Calculated properties

Compound & Case & Functional & Remark & Result \\
\hline
Ni(PF$_3$)$_4$ on Ni/Si-terminated NiSi(111) in the presence of preadsorbed CH$_3$ (3.9 × 10¹⁴ cm⁻²) & 1.54 nm² cell & RPBE//rev-vdW-DF2 & the same calculation in rev-vdW-DF2 missed its lab check on clean surfaces & adsorption energy, with more negative values meaning stronger binding 0.26 eV; E$_{ads}$ − E$_{ads}$(clean surface), positive if weaker 0.01 eV \\
amorphous In-Ga-Zn oxide (In:Ga:Zn = 1:3:6) & In atom (bonded to 4 O; 3.65 Å from the defect) at an O vacancy with one H 4.0 Å away (charge -1; as H on metal; the missing O was bonded to 2 Ga and 2 Zn; the metals nearest to the vacant site are Ga at 1.3 Å, Zn at 1.8 Å, Zn at 2.0 Å, Zn at 3.1 Å and Ga at 3.6 Å) & LAK on r²SCAN geometries & such values missed their lab check, which had only other elements; a learned potential made the glass; metals trap two of the electrons, and in HSE06 such forms are almost never as stable as charge +1; includes a lasting rearrangement of the glass & indium-115 quadrupolar coupling C_Q -222 MHz \\
the reaction Mo2N(s) + MoO2Br2(g) → MoBr2(s) + MoO2(s) + MoN(s) & - & optB88-vdW//rev-vdW-DF2 & this method missed its lab check, putting depositions too far uphill & electronic energy of reaction -2.80 eV; Gibbs reaction energy at 200 °C, all gases at 1 bar each -1.54 eV; Gibbs reaction energy at 300 °C, all gases at 1 bar each -1.29 eV; Gibbs reaction energy at 400 °C, all gases at 1 bar each -1.05 eV \\
hydroxylated m-ZrO$_2$($\bar{1}$11) at a bridging OH coverage of 4.5 nm⁻² & C atom (bonded to H, 2 C and Ru, and to Zr of the surface) of intact adsorbed Ru(EtCp)2, coverage 0.75 per nm² & PBEsol ΔSCF on r²SCAN+rVV10 geometries & not checked against measurements & core-level C 1s binding-energy shift (relative to C bonded to H, 2 C and Ru in gaseous Ru(EtCp)2, 1.43, 1.43 and 2.18 Å from its heavy neighbours) -0.73 eV \\